compound & space group & functional & remark & formation energy referenced to the Pm$\bar{3}$m phases of RuAl and RuSn [meV atom⁻¹] \\
\hline
Ru$_4$AlSn$_3$ & Im$\bar{3}$m, cubic & WC & doubtful: it includes the strain energy of another functional's geometry & -2.270 \\
Ru$_2$AlSn & P4/mmm, tetragonal & WC & doubtful: it includes the strain energy of another functional's geometry & 2.196 \\